First-principles data

* RuCuBaYO5 [P4mm], -0.8% biaxial strain in the (001) plane: PET-OMat-S (machine-learned potential) energy difference ΔE with respect to the unstrained lattice 2.012 meV/atom, mean biaxial stress (tension positive) -3.069 GPa